Calculated properties

TaV3Ga2C2 (P3m1, no. 156) by DFT (PBEsol) → density of states within about 0.4 eV of the Fermi energy 0.532 states/eV per atom, shear modulus (VRH average) 128.8 GPa, polycrystalline Young's modulus (Hill) 315.8 GPa, single-crystal elastic constant C11 352.8 GPa, single-crystal elastic constant C12 90.18 GPa, single-crystal elastic constant C13 131.8 GPa
Mg8Rh2Au (C2/m, no. 12) by BEEF-vdW → density of states within about 0.4 eV of the Fermi energy 0.358 states/eV per atom
Hf2Ta4NbC7 (I4mm), B substituting for C (site 7 of 7), 7.14% B by DFT (PBEsol) → density of states within about 0.4 eV of the Fermi energy 0.288 states/eV per atom
Co5NiSe8 (I-4m2, no. 119), neutral selenium vacancy (next to 4 Co), 28-atom cell by N12 → density of states within about 0.4 eV of the Fermi energy 0.696 states/eV per atom, spin polarization around the Fermi energy -9.90 %, M_tot per cell 2.879 μ_B, maximum site-projected spin moment 1.428 μ_B
Hf3Si2 (P4/mbm), Ni substituting for Si, 1 in 12 by DFT (PBEsol) → density of states within about 0.4 eV of the Fermi energy 0.716 states/eV per atom
Ca2RuRh3Si4 (P-4m2, no. 115), gold substitutional on rhodium (site 2 of 3), 1 in 12 by hybrid DFT (HSE06) → density of states within about 0.4 eV of the Fermi energy 0.289 states/eV per atom
Ge10SiC (Cm), neutral Si interstitial, 36-atom cell by r2SCAN+rVV10 → density of states within about 0.4 eV of the Fermi energy 0.059 states/eV per atom
Heusler FeCo2Ge (Fm-3m, no. 225), molybdenum substitutional on iron, 1 in 8 by DFT (PBEsol) → density of states within about 0.4 eV of the Fermi energy 1.044 states/eV per atom, spin polarization around the Fermi energy -59.88 %, M_tot per cell 42.58 μ_B, maximum site-projected spin moment 2.797 μ_B
MgAu7Al2 (Fmmm, no. 69), zinc substitutional on gold (11-fold site), 1 in 21 by DFT (PBEsol) → density of states within about 0.4 eV of the Fermi energy 0.285 states/eV per atom
LaCu6Si2 (P4/mmm, no. 123), antimony substitutional on silicon, 25% Sb by r2SCAN+SOC → density of states within about 0.4 eV of the Fermi energy 0.349 states/eV per atom
NbMoGe4 (C2/m, no. 12), rhenium substitutional on molybdenum, 1 in 6 by DFT (r2SCAN) → density of states within about 0.4 eV of the Fermi energy 0.303 states/eV per atom
Mg5In (Cmmm, no. 65), neutral indium on the magnesium site (site 3 of 3), 36-atom cell by DFT (r2SCAN) → density of states within about 0.4 eV of the Fermi energy 0.397 states/eV per atom
Sc7Ge2Te2 (Imm2, no. 44), neutral tellurium vacancy (7-fold site), 33-atom cell by HSEsol → density of states within about 0.4 eV of the Fermi energy 0.648 states/eV per atom
Mo3CAs (Cmcm) by hybrid DFT (HSE06) → density of states within about 0.4 eV of the Fermi energy 0.552 states/eV per atom
MoPt2SiGe2 (Pmc21, no. 26) by hybrid DFT (HSE06) → density of states within about 0.4 eV of the Fermi energy 0.182 states/eV per atom
MnGa4Al (I4/mcm), neutral H interstitial, 24-atom cell by hybrid DFT (HSE06) → density of states within about 0.4 eV of the Fermi energy 0.281 states/eV per atom, spin polarization around the Fermi energy -42.07 %, M_tot per cell 10.78 μ_B, maximum site-projected spin moment 3.083 μ_B
Hf6Ta2Si2GeC (C2, no. 5) by DFT (PBEsol) → density of states within about 0.4 eV of the Fermi energy 0.405 states/eV per atom, shear modulus (VRH average) 116.0 GPa, polycrystalline Young's modulus (Hill) 284.1 GPa, highest zone-center phonon frequency of the computed cell 390.5 cm⁻¹, ΔE_mix vs. Aem2 Hf3TaSiGe and Aem2 Hf3TaSiC 53.58 meV/atom, polycrystalline Poisson's ratio ν (Hill average) 0.225
Fe5Co3Pt8 (Pm, no. 6) by hybrid DFT (HSE06) → density of states within about 0.4 eV of the Fermi energy 0.292 states/eV per atom, spin polarization around the Fermi energy -32.11 %, maximum site-projected spin moment 3.645 μ_B
FePt2Ni (P4/mmm, no. 123), cobalt substitutional on nickel, 1 in 8 by DFT (PBEsol) → density of states within about 0.4 eV of the Fermi energy 0.931 states/eV per atom, spin polarization around the Fermi energy -49.40 %, M_tot per cell 38.38 μ_B, maximum site-projected spin moment 3.166 μ_B
PtNi3GeSi3 (R3, no. 146) by r2SCAN+rVV10 → density of states within about 0.4 eV of the Fermi energy 0.366 states/eV per atom
Nb3Bi (Pm-3n, no. 223) by DFT (r2SCAN) → density of states within about 0.4 eV of the Fermi energy 0.564 states/eV per atom
B2 MnPd (Pm-3m, no. 221), copper substitutional on manganese, 1 in 16 by HSE12s → density of states within about 0.4 eV of the Fermi energy 0.346 states/eV per atom, spin polarization around the Fermi energy -1.96 %, M_tot per cell 4.747 μ_B, maximum site-projected spin moment 4.655 μ_B
W3Mo3Al2 (Pmm2, no. 25), manganese substitutional on tungsten (site 1 of 2), 1 in 12 by DFT (PBEsol) → density of states within about 0.4 eV of the Fermi energy 0.456 states/eV per atom
Zr2Ta3Ir (P63/mmc, no. 194) by r2SCAN+SOC → density of states within about 0.4 eV of the Fermi energy 0.677 states/eV per atom
FePd2S2 (Ibam) by DFT (PBEsol) → density of states within about 0.4 eV of the Fermi energy 0.532 states/eV per atom
Ti2WTa2C5 (R3m), neutral Ti-on-W antisite, 40-atom cell by DFT (r2SCAN) → density of states within about 0.4 eV of the Fermi energy 0.257 states/eV per atom
Y4BiAs2Se (P2/m, no. 10) by optPBE-vdW → density of states within about 0.4 eV of the Fermi energy 0.284 states/eV per atom
Ir3Co11 (P-6m2, no. 187) by rVV10 → density of states within about 0.4 eV of the Fermi energy 1.208 states/eV per atom, spin polarization around the Fermi energy -20.21 %, maximum site-projected spin moment 1.621 μ_B
Pd2Pt5Au3Ag (Cm, no. 8) by DFT (r2SCAN) → density of states within about 0.4 eV of the Fermi energy 1.028 states/eV per atom, ΔE_mix vs. C2/m Pd2Au8Ag and C2/m Pd2Pt8Ag 50.00 meV/atom
NiAs-type titanium(II) selenide, cadmium substitutional on titanium, 1 in 18 by DFT-LDA → density of states within about 0.4 eV of the Fermi energy 0.802 states/eV per atom
LaAg3Al2 (P6/mmm, no. 191) by mBEEF → density of states within about 0.4 eV of the Fermi energy 0.525 states/eV per atom
Y2Ni12P7 (P-6, no. 174) by DFT (PBEsol) → density of states within about 0.4 eV of the Fermi energy 0.527 states/eV per atom